Calculated properties

MgLi2SiS4 in C2 by HSE06 hybrid DFT (remark: doubtful: it includes the strain energy of another functional's geometry) -> energy relative to the I-42m order -11.45 meV/atom
Cu2CrSe4 in C2 by mBEEF (remark: doubtful: it includes the strain energy of another functional's geometry) -> energy relative to the I-42m order 73.09 meV/atom
Ga2AlTe4 in P1 by r2SCAN meta-GGA (remark: doubtful: it includes the strain energy of another functional's geometry) -> energy relative to the I-42m order 10.02 meV/atom
Cu2MgCl4 in C2 by GFN1-xTB (tight binding) -> energy relative to the I-42m order 0.809 meV/atom
YLu₃Cu₄C₄ in Pmm2, no. 25 by SevenNet-l3i5 (machine-learned potential) -> energy relative to the I-42m order -0.874 meV/atom
Ag₂CdSnSe₄ in Aem2, no. 39 by r2SCAN meta-GGA -> energy relative to the I-42m order 72.39 meV/atom
AgHg₂InSe₄ in C2, no. 5 by GAM -> energy relative to the I-42m order 3.239 meV/atom
Cu₂CdSnSe₄ in Amm2, no. 38 by TM (remark: doubtful: it includes the strain energy of another functional's geometry) -> energy relative to the I-42m order 48.88 meV/atom
ordered Mg₀.₂₅Cd₀.₇₅Te in Pmm2, no. 25 by r2SCAN+D4 (remark: doubtful: it includes the strain energy of another functional's geometry) -> energy relative to the I-42m order -0.220 meV/atom
Cd4AsSe2I in Ama2 by DFT-LDA (remark: doubtful: it includes the strain energy of another functional's geometry) -> energy relative to the I-42m order 6.670 meV/atom
AgCu₂GaTe₄ in Pmm2, no. 25 by PET-OMat-S (machine-learned potential) -> energy relative to the I-42m order 5.994 meV/atom
MgAg₂GeTe₄ in P1, no. 1 by PBEsol+D3 (remark: doubtful: it includes the strain energy of another functional's geometry) -> energy relative to the I-42m order 1.604 meV/atom